Computed values

Formula	System	Functional	Remark	Stable charge across the gap of Si0.75Ge0.25 [e]
an O vacancy near the interface of HfO2/SiO2 on Si0.75Ge0.25(001) strained to Si	1.3 Å into the amorphous SiO2 from interface 1, the upper (001) face of Si0.75Ge0.25 against SiO2, at a site bonded to 2 Si	DFT (r2SCAN)	one site in one model; shallow levels aren't counted	0.00
O vacancy near the SiO₂/Si₀.₇₅Ge₀.₂₅(001) interface, Si₀.₇₅Ge₀.₂₅ coherently strained to Si	0.3 Å into the Si0.75Ge0.25 from interface 1	DFT (r2SCAN)	one site in one model; shallow levels aren't counted	0.00